Computed values

| formula | case | functional | remark | result |
|---|---|---|---|---|
| dehydrated amorphous SiO$_2$ surface exposing strained silicon atoms and bearing 1.4 free OH groups per square nanometer | Al atom (bonded to 2 C, and to O of the surface) of intact adsorbed AlMe3, coverage = 0.69/nm2 | r²SCAN ΔSCF on r²SCAN+rVV10 geometries | its lab check passed, but had no case like this; one small patch, and a learned potential made the glass; the surface is metastable, as it has a lower form; partly dissociated, with a bond stretched by over 18%; its calibration, in a metal, may not carry over; at best metastable, as a reacted form is lower | Al 2p3/2 BE (vs. E$_{vac}$ of the adsorbate-free surface, one-point calibration to experiment) 80.25 eV |
| clean β-Si$_3$N$_4$(0001) surface | Al atom (bonded to 3 C, and to N of the surface) of intact adsorbed AlMe3, coverage = 0.67/nm2 | r²SCAN ΔSCF on r²SCAN+rVV10 geometries | its lab check passed, but had no case like this; the surface is metastable, as it has a lower form; its calibration, in a metal, may not carry over; at best metastable, as a reacted form is lower | Al 2p3/2 BE (vs. E$_{vac}$ of the adsorbate-free surface, one-point calibration to experiment) 81.04 eV |
| OH-terminated amorphous Al$_2$O$_3$ (7.2 OH nm⁻²) | surface Al atom (bonded to 5 O, and to F of the adsorbate; 2.0 Å below the adsorbate-free surface's top heavy atom) beside intact adsorbed TaF5, coverage = 0.90/nm2 | r²SCAN ΔSCF on r²SCAN+rVV10 geometries | its lab check passed, but had no case like this; one small patch, and a learned potential made the glass; the surface is metastable, as it has a lower form; its calibration, in a metal, may not carry over; a bond of the surface opens | Al 2p3/2 BE (vs. E$_{vac}$ of the adsorbate-free surface, one-point calibration to experiment) 79.70 eV |
| NiAl(110) (clean surface) | surface Al atom (bonded to 6 Ni and 4 Al, and to Zn of the adsorbate; level with the adsorbate-free surface's top heavy atom) beside reacted ZnMe2 (split into CH3Zn (on Al and Ni) and CH3 (on Al and Ni)), coverage = 1.08/nm2 | r²SCAN ΔSCF on r²SCAN+rVV10 geometries | its lab check passed, but had no case like this; its calibration, in a metal, may not carry over; other products may be lower | Al 2p3/2 XPS peak position on a Fermi-referenced binding-energy scale calibrated with one measured line 72.30 eV |
| bare Si(100) p(2×2) surface with tilted dimers | Al atom (in C2H6Al; bonded to 2 C, and to 2 Si of the surface) of reacted AlMe3 (split into C2H6Al (on Si) and CH3 (on Si)), coverage = 0.85/nm2 | r²SCAN ΔSCF on r²SCAN+rVV10 geometries | its lab check passed, but had no case like this; its calibration, in a metal, may not carry over; other products may be lower | Al 2p3/2 BE (vs. E$_{vac}$ of the adsorbate-free surface, one-point calibration to experiment) 77.28 eV |
| H:Si$_{0.5}$Ge$_{0.5}$(100)-(2×1) with both atoms of every dimer singly H-terminated | Al atom (in C4H10Al; bonded to 2 C, and to Ge of the surface) of reacted AlEt3 (split into C4H10Al (on Ge) and C2H5 (on Si)), coverage = 0.82/nm2 | r²SCAN ΔSCF on r²SCAN+rVV10 geometries | its lab check passed, but had no case like this; one random arrangement of the alloy; its calibration, in a metal, may not carry over; other products may be lower | Al 2p3/2 BE (vs. E$_{vac}$ of the adsorbate-free surface, one-point calibration to experiment) 77.92 eV |
| bare RuAl(110) | surface Al atom (bonded to 6 Ru and 4 Al, and to I and Ti of the adsorbate; 0.1 Å below the adsorbate-free surface's top heavy atom; one of 2 alike) beside reacted TiI4 (split into I3Ti (on Al and Ru) and I (on Al and Ru)), coverage 1.00 per nm² | RPBE ΔSCF on r²SCAN+rVV10 geometries | its lab check passed, but had no case like this; its calibration, in a metal, may not carry over; other products may be lower | Al 2p3/2 XPS peak position on a Fermi-referenced binding-energy scale calibrated with one measured line 72.08 eV |
| adsorbate-free Al(111) | surface Al atom (bonded to 7 Al, and to O and Mo of the adsorbate; 0.1 Å below the adsorbate-free surface's top heavy atom; one of 2 alike) beside reacted MoO2Cl2 (split into ClMo (on Al), 2 × O (on Al) and Cl (on Al)), coverage = 0.91/nm2 | RPBE ΔSCF on r²SCAN+rVV10 geometries | its lab check passed, but had no case like this; other products may be lower | Al 2p3/2 XPS peak position on a Fermi-referenced binding-energy scale calibrated with one measured line 72.61 eV; aluminum 2p3/2 core-electron binding energy shift (ΔCEBE) from the same level in the substrate -0.03 eV |